DFT results

## Al5 As2 Ga2 Sb5 (R3m, no. 160), +1.2% [0001] uniaxial strain
Hartree-Fock results
ΔE vs. the undeformed cell: 1.677 meV/atom
longitudinal stress in uniaxial tension (+) or compression (−): 1.573 GPa